We ran r²SCAN on dissolved Mg in TiAl3 (I4/mmm) (rich limits set by the pure elements or spontaneous vacancies, ignoring other compounds) (remark: this method missed its lab check; this route is in doubt) and found that its activation energy for Al-vacancy-mediated diffusion at equilibrium under Ti-rich conditions, referenced to the most stable site is 2.94 eV and its equilibrium E_a for Al-vacancy-assisted diffusion from the ground-state site, Al-rich is 4.15 eV.